{"formula": "Sr2IrNbO6", "sg": "P21/c, monoclinic", "xc": "r2SCAN meta-GGA", "ΔHf [eV atom⁻¹]": -2.6}
{"formula": "CdThBr6", "sg": "P-31c, trigonal", "xc": "r²SCAN+D4", "ΔHf [eV atom⁻¹]": -1.6}
{"formula": "V2MoO8", "sg": "P1, triclinic", "xc": "HSE06 hybrid DFT", "calculated band gap [eV]": 2.6}
{"formula": "HoB2C2", "sg": "P4/mbm, tetragonal", "xc": "DFT (PBE)", "remark": "4f moments left out", "magnetization M [μB per atom]": 0.0}